DFT results

Compound  Case  Functional  Remark  Result
amorphous Al2O3 bearing 7.2 OH groups per square nanometer  surface Al atom (bonded to 4 O, and to Br of the adsorbate; 1.4 Å below the adsorbate-free surface's top heavy atom) beside reacted SiBr4 (split into Br3HOSi (with OH from the slab, with no bond to the surface) and Br (on Al)), at a coverage of 0.90/nm²  r2SCAN ΔSCF on r2SCAN+rVV10 geometries  its lab check passed, but had no case like this; one small patch, and a learned potential made the glass; the surface is metastable, as it has a lower form; other products may be lower  core-level Al 2p3/2 binding-energy shift (relative to the substrate's own line) 0.53 eV; initial-state part of the Al 2p3/2 shift (relative to the substrate's own line) 0.52 eV; final-state (screening) part of the Al 2p3/2 shift (relative to the substrate's own line) 0.01 eV
bare RuAl(110) surface  surface Al atom (bonded to 6 Ru and 4 Al, and to Cl of the adsorbate; 0.1 Å below the adsorbate-free surface's top heavy atom) beside reacted TaCl5 (split into Cl4Ta (on Al and Ru) and Cl (on Al and Ru)), at a coverage of 1.00/nm²  PBEsol ΔSCF on r2SCAN+rVV10 geometries  its lab check passed, but had no case like this; other products may be lower  core-level Al 2p3/2 binding-energy shift (relative to the substrate's own line) 0.73 eV
AlN(10-10), with one NH2 on each top Al and one H on each top N  Al atom (in AlBr2; bonded to 2 Br, and to 3 N of the surface) of the adsorbed product of the step N-H* + AlBr3 → N-AlBr2* + HBr, coverage 1.08 per nm²  PBEsol ΔSCF on r2SCAN+rVV10 geometries  not checked against measurements; the product may have lower forms  core-level Al 2p3/2 binding-energy shift (relative to Al bonded to 3 Br in gaseous AlBr3) -3.67 eV
bare NiAl(110) surface  surface Al atom (bonded to 6 Ni and 2 Al, and to Cl of the adsorbate; 0.2 Å above the adsorbate-free surface's top heavy atom; one of 2 alike) beside intact adsorbed AlCl3, at a coverage of 1.08/nm²  PBEsol ΔSCF on r2SCAN+rVV10 geometries  its lab check passed, but had no case like this  core-level Al 2p3/2 binding-energy shift (relative to the substrate's own line) 0.45 eV
bare NiSi (010) substrate (Pnma axes, b < a, c)  Al atom (in AlCl2; bonded to 2 Cl, and to 2 Si of the surface) of reacted AlMeCl2 (split into AlCl2 (on Ni and Si) and CH3 (on Si)), at a coverage of 0.89/nm²  r2SCAN ΔSCF on r2SCAN+rVV10 geometries  not checked against measurements; the thin slab distorts; the surface is metastable, as it has a lower form; other products may be lower  core-level Al 2p3/2 binding-energy shift (relative to Al bonded to C and 2 Cl in gaseous AlMeCl2, after adding the adsorbate-free surface's work function) -3.75 eV; initial-state part of the Al 2p3/2 shift (relative to Al bonded to C and 2 Cl in gaseous AlMeCl2, after adding the adsorbate-free surface's work function) -0.47 eV; final-state (screening) part of the Al 2p3/2 shift (relative to Al bonded to C and 2 Cl in gaseous AlMeCl2, after adding the adsorbate-free surface's work function) -3.28 eV
Mo(110)-(2×1) with 0.5 ML of O in threefold hollow sites  Al atom (in CH3AlCl; bonded to C and Cl, and to 2 O of the surface) of reacted AlMe2Cl (split into CH3AlCl (on Mo and O) and CH3 (on Mo)), at a coverage of 0.89/nm²  RPBE ΔSCF on r2SCAN+rVV10 geometries  not checked against measurements; other products may be lower  core-level Al 2p3/2 binding-energy shift (relative to Al bonded to 2 C and Cl in gaseous AlMe2Cl, after adding the adsorbate-free surface's work function) -1.18 eV
β-Si3N4(0001) surface with 6.0 NH2 and 6.0 NH groups per nm²  Al atom (in C4H10AlO; bonded to O and C, and to 3 N of the surface) of the adsorbed product of the step N-H* + AlMe2(OiPr) → N-AlMe(OiPr)* + CH4, at a coverage of 0.67/nm²  PBEsol ΔSCF on r2SCAN+rVV10 geometries  not checked against measurements; the product may have lower forms  core-level Al 2p3/2 binding-energy shift (relative to Al bonded to O and 2 C in gaseous AlMe2(OiPr)) -2.28 eV
gaseous chlorodimethylaluminium dimer ([AlMe2Cl]2)  Al atom (bonded to 2 C and 2 Cl; one of 2 alike), isolated-molecule calculation  HSE06 ΔSCF on r2SCAN+rVV10 geometries  its lab check passed, but lacked some of these elements  core-level Al 2p3/2 binding-energy shift (relative to Al bonded to 3 Cl in gaseous AlCl3) -2.61 eV
dried a-SiO2 with strained, exposed Si atoms and 1.4 free OH groups per nm²  Al atom (in AlCl2; bonded to 2 Cl, and to 2 O of the surface) of reacted AlCl3 (split into AlCl2 (on O) and Cl (on Si)), at a coverage of 0.69/nm²  HSE06 ΔSCF on r2SCAN+rVV10 geometries  not checked against measurements; one small patch, and a learned potential made the glass; the surface is metastable, as it has a lower form; other products may be lower  core-level Al 2p3/2 binding-energy shift (relative to Al bonded to 3 Cl in gaseous AlCl3) -1.83 eV
clean Al(111)  Al atom (bonded to 2 C and Cl) of intact adsorbed AlMe2Cl, at a coverage of 0.91/nm²  RPBE ΔSCF on r2SCAN+rVV10 geometries  not checked against measurements  core-level Al 2p3/2 binding-energy shift (relative to Al bonded to 2 C and Cl in gaseous AlMe2Cl, after adding the adsorbate-free surface's work function) -3.43 eV
Ru(0001) surface with a 1/4 ML p(2×2) oxygen adlayer in hcp hollow sites  Al atom (bonded to O and 2 C, and to O of the surface) of intact adsorbed AlMe2(OiPr), at a coverage of 0.99/nm²  PBEsol ΔSCF on r2SCAN+rVV10 geometries  not checked against measurements  core-level Al 2p3/2 binding-energy shift (relative to Al bonded to O and 2 C in gaseous AlMe2(OiPr), after adding the adsorbate-free surface's work function) -1.56 eV